First-principles data

Compound & Space group & Case & Functional & IP [eV] \\
\hline
MnS2 & P-1 & nanosheet, 1L nanosheet & PBE+D3(BJ) & 5.80 \\